{"compound": "CsCaCO3F", "space_group": "No. 187", "method": "DFT (LDA)", "electron effective mass m* [m0]": 0.51}
{"compound": "rubidium gallium fluoride Rb2GaF5", "space_group": "No. 123", "method": "hybrid DFT (HSE06)", "electron effective mass m* [m0]": 0.56}
{"compound": "rubidium tin mercury telluride Rb2SnHg2Te4", "space_group": "No. 12", "method": "HSEsol", "electron effective mass m* [m0]": 0.29}
{"compound": "magnesium cadmium zinc sulfide MgCdZnS3", "space_group": "No. 8", "method": "hybrid DFT (HSE06)", "electron effective mass m* [m0]": 0.22}
{"compound": "rubidium thallium selenide RbTlSe", "space_group": "No. 160", "method": "DFT (r2SCAN)", "electron effective mass m* [m0]": 0.48}
{"compound": "ordered AlP0.8Sb0.2", "space_group": "No. 82", "method": "DFT (r2SCAN)", "remark": "doubtful", "electron effective mass m* [m0]": 0.32}
{"compound": "AgCuMgSiTe4", "space_group": "No. 82", "method": "DFT (r2SCAN)", "electron effective mass m* [m0]": 0.15}
{"compound": "Ga2GeSe", "space_group": "No. 122", "method": "hybrid DFT (HSE06)", "electron effective mass m* [m0]": 0.06}
{"compound": "lithium yttrium aluminum oxide Li2YAlO4", "space_group": "No. 121", "method": "DFT (PBEsol)", "electron effective mass m* [m0]": 0.45}
{"compound": "ordered Cs0.5K0.5H", "space_group": "No. 160", "method": "mBEEF", "electron effective mass m* [m0]": 0.52}
{"compound": "strontium lead selenide SrPb4Se5", "space_group": "No. 71", "method": "GAM", "remark": "doubtful", "electron effective mass m* [m0]": 0.33}
{"compound": "magnesium silicon arsenide (MgSiAs2)", "space_group": "No. 33", "method": "optB88-vdW", "electron effective mass m* [m0]": 0.11}
{"compound": "Rb2YSbTe4", "space_group": "No. 10", "method": "HLE17", "remark": "doubtful", "electron effective mass m* [m0]": 0.30}
{"compound": "Ra3Sr2CaSe3Te3", "space_group": "No. 8", "method": "r²SCAN+D3(BJ)-ATM", "remark": "doubtful", "electron effective mass m* [m0]": 0.41}
{"compound": "MgCd3Se2Te2", "space_group": "No. 38", "method": "DFT (r2SCAN)", "electron effective mass m* [m0]": 0.12}
{"compound": "Rb2NaRhI2Br4", "space_group": "No. 12", "method": "optB88-vdW", "electron effective mass m* [m0]": 1.08}
{"compound": "CdMg4SSe4", "space_group": "No. 44", "method": "DFT (r2SCAN)", "electron effective mass m* [m0]": 0.22}
{"compound": "MgNb2O6", "space_group": "Amm2", "method": "PBEsol+U", "remark": "doubtful", "electron effective mass m* [m0]": 1.67}
{"compound": "chalcopyrite AgTlSe2", "space_group": "No. 122", "method": "HISS", "electron effective mass m* [m0]": 0.05}
{"compound": "Cu2CdSiSeTe3", "space_group": "No. 8", "method": "hybrid DFT (HSE06)", "electron effective mass m* [m0]": 0.12}
{"compound": "Fr3CsBr4Cl4", "space_group": "No. 38", "method": "DFT (PBEsol)", "electron effective mass m* [m0]": 1.06}
{"compound": "GdTeF", "space_group": "No. 129", "method": "hybrid DFT (HSE06)", "electron effective mass m* [m0]": 0.34}
{"compound": "GaPSiTe", "space_group": "No. 156", "method": "MGGAC", "remark": "doubtful", "electron effective mass m* [m0]": 0.31}
{"compound": "barium antimonate (BaSb2O6)", "space_group": "No. 12", "method": "DFT (LDA)", "electron effective mass m* [m0]": 0.42}
{"compound": "SrPbC4N4S4", "space_group": "No. 5", "method": "DFT (r2SCAN)", "electron effective mass m* [m0]": 0.88}
{"compound": "indium gallium aluminum antimonide In3Ga2AlSb6", "space_group": "No. 25", "method": "DFT (r2SCAN)", "electron effective mass m* [m0]": 0.03}
{"compound": "ordered Sr2Se0.5S2.5", "space_group": "No. 8", "method": "DFT (PBEsol)", "remark": "doubtful", "electron effective mass m* [m0]": 0.39}
{"compound": "Sn6AsP5", "space_group": "No. 8", "method": "r²SCAN+rVV10", "electron effective mass m* [m0]": 0.11}
{"compound": "barium lanthanum silver sulfide BaLaAgS3", "space_group": "No. 63", "method": "DFT (r2SCAN)", "electron effective mass m* [m0]": 0.82}
{"compound": "tin lead gold bromide SnPbAuBr7", "space_group": "No. 1", "method": "DFT (r2SCAN)", "remark": "doubtful", "electron effective mass m* [m0]": 1.33}
{"compound": "magnesium hafnium titanium nitride Mg2HfTiN4", "space_group": "No. 10", "method": "mBJ", "electron effective mass m* [m0]": 0.56}
{"compound": "YNbO4", "space_group": "F-43m", "method": "r²SCAN+D3(BJ)-ATM", "electron effective mass m* [m0]": 0.94}